Relaxed structures from a DFT study of the aqueous cleavage of the Ge-N bond of GeF3-NHGe(OH)3 (a cluster model of the oxidised surface of a nitride of Ge) by HF2⁻; 3 further explicit waters

They can include metastable forms and fragments. Learned potentials proposed many of the starting structures.

The reactants' complex (5 F, 2 Ge, 11 H, 1 N and 6 O atoms, charge -1, singlet), relaxed in B3LYP-D4 in a continuum of water:
25
pbc="F F F"
O 2.767 -0.468 -1.769
Ge 1.078 -0.134 -1.332
O 0.056 -0.358 -2.754
O 0.877 1.537 -0.752
N 0.678 -1.393 -0.049
Ge 1.715 -2.007 1.248
F 3.177 -2.78 0.71
F 2.33 -0.848 2.413
F 0.918 -3.184 2.251
F -2.069 -1.207 0.671
F -1.922 0.809 1.743
O 0.658 1.619 1.931
O -2.485 -0.139 -1.858
O -1.862 2.28 -0.618
H 3.197 0.284 -2.206
H -0.909 -0.294 -2.502
H 0.901 1.581 0.245
H -0.325 -1.42 0.208
H -2.005 -0.219 1.218
H 1.198 0.913 2.32
H -0.268 1.285 1.962
H -2.426 -0.666 -1.033
H -2.393 0.785 -1.526
H -1.982 1.882 0.269
H -0.906 2.143 -0.79

The products' complex (5 F, 2 Ge, 11 H, 1 N and 6 O atoms, charge -1, singlet), relaxed in B3LYP-D4 in a continuum of water:
25
pbc="F F F"
O 1.583 -2.037 -1.671
Ge 0.019 -2.037 -0.876
O -0.83 -3.442 -1.517
O 0.002 -2.07 0.883
N -0.89 -0.423 -1.383
Ge 0.444 1.887 1.625
F 2.173 2.487 1.713
F 1.04 0.146 1.866
F 0.321 2.075 3.438
F -0.178 3.591 1.379
F -1.301 1.25 1.65
O 2.743 0.315 -1.172
O -3.177 -0.067 0.244
O 0.567 1.615 -0.223
H 2.079 -1.184 -1.493
H -1.639 -3.652 -1.022
H 0.372 -1.237 1.276
H -3.421 -0.872 0.726
H -2.558 0.41 0.84
H 1.987 0.834 -0.79
H 3.398 0.262 -0.46
H -1.84 -0.385 -0.946
H -0.978 -0.331 -2.401
H -0.353 0.406 -1.004
H 0.437 2.459 -0.682

An intermediate (5 F, 2 Ge, 11 H, 1 N and 6 O atoms, charge -1, singlet), relaxed in B3LYP-D4 in a continuum of water:
25
pbc="F F F"
O 1.594 2.705 -1.495
Ge 1.246 1.048 -0.971
O 2.149 0.066 -2.121
O 1.743 0.719 0.691
N -0.622 0.705 -1.12
Ge -1.34 -1.22 -1.256
F -1.987 -2.902 -1.442
F -1.402 -0.956 -3.058
F -3.009 -0.529 -1.045
F 0.385 -1.85 -1.412
F -2.003 0.249 2.084
O 0.054 1.837 2.381
O 1.239 -1.823 1.632
O -1.212 -1.418 0.627
H 1.307 3.374 -0.851
H 1.766 -0.834 -2.118
H 1.137 1.165 1.363
H -0.972 1.201 -1.948
H -1.086 1.145 -0.315
H -0.748 1.251 2.327
H 0.343 1.797 3.305
H 1.762 -2.504 1.182
H 1.574 -0.965 1.281
H -0.298 -1.66 0.952
H -1.618 -0.599 1.326

An intermediate (5 F, 2 Ge, 11 H, 1 N and 6 O atoms, charge -1, singlet), relaxed in B3LYP-D4 in a continuum of water:
25
pbc="F F F"
O 0.704 -0.492 -2.747
Ge -0.043 -1.027 -1.229
O 1.04 -2.105 -0.343
O -1.51 -1.893 -1.651
N -0.412 0.566 -0.235
Ge -1.109 0.522 1.682
F -1.618 0.517 3.422
F -0.984 2.346 1.677
F -1.241 -1.289 1.579
F 0.656 0.391 2.219
F -3.724 -0.81 -0.612
O 2.971 0.741 -1.83
O 2.796 -0.301 0.741
O -2.897 0.631 1.074
H 1.553 -0.021 -2.537
H 1.788 -1.595 0.055
H -2.334 -1.508 -1.262
H -1.082 1.118 -0.786
H 0.452 1.124 -0.231
H 2.954 0.454 -0.887
H 2.879 1.706 -1.801
H 2.108 0.028 1.362
H 3.577 -0.502 1.279
H -3.357 -0.149 0.145
H -3.167 1.549 0.917

An intermediate (5 F, 2 Ge, 11 H, 1 N and 6 O atoms, charge -1, singlet), relaxed in B3LYP-D4 in a continuum of water:
25
pbc="F F F"
O 0.852 0.855 -1.747
Ge 1.382 1.279 -0.08
O 0.459 2.688 0.434
O 3.046 1.915 -0.089
N 1.137 -0.185 0.996
Ge 1.379 -1.95 0.589
F 0.003 -2.964 0.067
F 2.94 -2.798 0.622
F 1.687 -1.62 -1.205
F 1.088 -2.484 2.307
F -2.126 2.249 0.105
O -1.799 0.783 -1.754
O -1.817 0.065 1.683
O -2.34 -1.451 -0.544
H 1.128 -0.071 -1.92
H -0.523 2.557 0.342
H 3.707 1.208 -0.17
H 1.318 0.008 1.984
H -2.007 0.913 1.22
H -0.801 0.804 -1.866
H -1.992 1.476 -0.933
H -2.27 -1.012 0.342
H -0.856 -0.055 1.542
H -2.01 -0.143 -1.377
H -1.586 -2.069 -0.55

An intermediate (5 F, 2 Ge, 11 H, 1 N and 6 O atoms, charge -1, singlet), relaxed in B3LYP-D4 in a continuum of water:
25
pbc="F F F"
O 0.92 -0.483 -2.471
Ge 1.496 -0.398 -0.798
O 3.088 -1.177 -0.591
O 1.751 1.353 -0.489
N 0.474 -1.22 0.454
Ge -1.32 -1.131 0.678
F -2.456 -1.936 -0.45
F -1.388 -2.593 1.762
F -2.163 -0.195 1.929
F 0.763 0.764 3.649
F -1.429 0.365 -0.415
O -1.036 -2.338 -2.864
O 0.757 2.383 1.84
O -1.743 2.78 0.818
H 0.229 -1.186 -2.602
H 3.759 -0.804 -1.185
H 1.36 1.906 -1.186
H 1.178 1.995 1.033
H 0.747 1.427 2.883
H -1.613 -2.293 -2.077
H -0.687 -3.243 -2.862
H -0.165 2.595 1.546
H 0.93 -1.992 0.941
H -1.734 3.482 0.149
H -1.72 1.941 0.309

An intermediate (5 F, 2 Ge, 11 H, 1 N and 6 O atoms, charge -1, singlet), relaxed in B3LYP-D4 in a continuum of water:
25
pbc="F F F"
O 0.112 -1.073 3.314
Ge 0.494 -0.071 1.914
O 0.219 1.577 2.446
O 2.077 -0.478 1.278
N -0.813 -0.408 0.517
Ge -1.136 -2.19 -0.122
F -2.729 -2.217 0.731
F -1.977 -2.441 -1.664
F -0.6 -3.573 0.835
F 0.437 -2.185 -1.003
F -0.102 1.219 -1.446
O 2.403 0.526 -1.168
O -1.504 -0.034 -3.338
O 0.038 3.166 0.306
H 0.352 -2.007 3.189
H 0.182 2.22 1.677
H 2.241 -0.089 0.366
H -1.71 -0.038 0.86
H -0.533 0.21 -0.31
H 2.943 1.331 -1.172
H 1.474 0.83 -1.353
H -0.979 0.444 -2.652
H -1.731 -0.879 -2.917
H 0.849 3.669 0.137
H -0.009 2.491 -0.422

An intermediate (5 F, 2 Ge, 11 H, 1 N and 6 O atoms, charge -1, singlet), relaxed in B3LYP-D4 in a continuum of water:
25
pbc="F F F"
O -2.788 -0.984 -2.61
Ge -1.648 -0.542 -1.317
O -1.199 1.187 -1.433
O -2.696 -0.774 0.093
N -0.134 -1.561 -1.322
Ge 1.571 -1.098 -0.897
F 2.942 -1.341 -1.998
F 1.427 0.609 -1.588
F 1.95 -2.707 -0.127
F 0.732 -1.205 2.643
F -1.346 -0.271 2.414
O 1.717 2.158 1.117
O -0.961 2.189 1.19
O 2.02 -0.304 0.727
H -2.371 -0.988 -3.487
H -0.236 1.252 -1.612
H -2.215 -0.628 0.939
H -0.326 -2.542 -1.108
H -1.135 1.374 1.705
H 1.916 0.739 0.815
H 0.722 2.256 1.146
H -1.15 1.922 0.263
H -0.347 -0.733 2.53
H 2.015 2.715 0.38
H 1.54 -0.722 1.537

An intermediate (5 F, 2 Ge, 11 H, 1 N and 6 O atoms, charge -1, singlet), relaxed in B3LYP-D4 in a continuum of water:
25
pbc="F F F"
O -2.776 -0.893 -2.607
Ge -1.643 -0.545 -1.278
O -1.123 1.18 -1.322
O -2.721 -0.747 0.114
N -0.156 -1.588 -1.294
Ge 1.577 -1.151 -0.893
F 2.885 -1.465 -2.067
F 1.417 0.534 -1.703
F 1.886 -2.836 -0.196
F 0.602 -1.293 2.708
F -1.35 -0.057 2.329
O 1.681 2.23 1.213
O -0.842 2.068 1.123
O 2.121 -0.337 0.617
H -2.324 -0.973 -3.462
H -0.172 1.199 -1.584
H -2.253 -0.556 0.963
H -0.361 -2.564 -1.07
H -1.057 1.229 1.674
H 1.914 1.303 0.925
H 0.192 2.196 1.176
H -1.024 1.802 0.161
H -0.258 -0.758 2.544
H 2.031 2.818 0.526
H 1.754 -0.796 1.403

An intermediate (5 F, 2 Ge, 11 H, 1 N and 6 O atoms, charge -1, singlet), relaxed in B3LYP-D4 in a continuum of water:
25
pbc="F F F"
O -2.077 0.424 0.224
Ge -1.699 -0.505 -1.257
O -1.923 0.444 -2.739
O -2.892 -1.797 -1.519
N -0.025 -1.226 -0.933
Ge 1.501 -0.151 -1.161
F 2.589 -1.608 -0.963
F 0.4 1.33 -1.45
F 2.128 0.067 -2.815
F 1.177 3.051 1.088
F -0.042 -2.333 1.345
O 1.435 -0.357 2.623
O -0.412 1.559 2.079
O 2.356 0.685 0.164
H -2.925 0.896 0.173
H -1.22 1.116 -2.791
H -2.939 -2.42 -0.775
H 0.183 0.819 2.378
H 0.093 -2.086 -1.48
H 1.922 -0.062 1.822
H 0.967 -1.16 2.321
H -0.035 -1.857 0.443
H -0.996 1.161 1.387
H 1.982 1.578 0.324
H 0.452 2.432 1.51

An intermediate (5 F, 2 Ge, 11 H, 1 N and 6 O atoms, charge -1, singlet), relaxed in B3LYP-D4 in a continuum of water:
25
pbc="F F F"
O -0.924 2.614 -2.371
Ge 0.32 1.432 -1.931
O 1.053 0.889 -3.447
O 1.482 2.087 -0.787
N -0.729 0.061 -1.11
Ge 0.124 -1.637 -0.683
F 1.675 -0.96 -1.411
F -1.505 -2.255 -0.152
F 0.173 -2.91 -1.916
F -0.545 -2.474 2.921
F -2.24 -0.94 2.988
O 1.416 0.831 1.597
O -1.377 1.059 1.389
O 0.918 -1.803 0.889
H -0.566 3.39 -2.835
H 1.675 0.161 -3.271
H 1.493 1.621 0.095
H -1.562 -0.122 -1.687
H -1.741 0.346 1.963
H 1.397 -0.145 1.456
H 2.102 1.004 2.259
H -1.092 0.44 -0.184
H -1.423 -1.694 2.964
H -0.433 1.119 1.645
H 0.309 -2.113 1.619

An intermediate (5 F, 2 Ge, 11 H, 1 N and 6 O atoms, charge -1, singlet), relaxed in B3LYP-D4 in a continuum of water:
25
pbc="F F F"
O -0.856 -1.705 1.588
Ge -1.501 -0.146 1.083
O -3.191 0.07 1.567
O -0.669 1.248 1.778
N -1.368 -0.042 -0.816
Ge 0.197 -0.826 -1.907
F 1.574 -1.43 -2.932
F -0.011 0.623 -2.998
F -1.047 -1.744 -2.879
F 2.608 -0.504 1.195
F 1.566 0.55 2.933
O 0.565 2.678 -0.25
O 1.475 0.317 -0.928
O 0.4 -2.191 -0.68
H -0.292 -2.042 0.834
H -3.772 -0.631 1.224
H 0.161 0.986 2.266
H -1.425 0.949 -1.082
H -2.21 -0.475 -1.216
H 0.087 2.344 0.544
H 1.238 3.289 0.089
H 1.18 1.26 -0.716
H 1.899 -0.062 -0.095
H 1.302 -2.543 -0.699
H 2.089 0.025 2.095
